Computed values

According to r2SCAN+rVV10, Cs₂RbAu₃Bi₂ in No. 166 has an energy separation between the two highest valence bands of 0.13 eV.
According to r2SCAN, V5CrFe2 in I4/mmm has a Cr atomic magnetic moment μ(Cr) of 1.60 μB and a Fe atomic magnetic moment μ(Fe) of 2.18 μB.
According to r2SCAN, beta-LiSn in I41/amd has a plasma energy of 4.81 eV, a r.m.s. Fermi speed of 9.03 ×10⁵ m/s, a product of resistivity and mean free path of 20.1 ×10⁻¹⁶ Ω m², a lowest free-carrier plasma energy of 4.78 eV, a highest plasma frequency ωp in any direction of 4.83 eV and a product of resistivity and electron mean free path along the most favourable axis of 19.9 ×10⁻¹⁶ Ω m².
At the r2SCAN+rVV10 level, KAgHgBr5 in C2/c shows a shortest Hg–Br distance of 2.59 angstrom, a shortest Ag–Br distance of 2.60 angstrom and a shortest K–Br distance of 3.33 angstrom.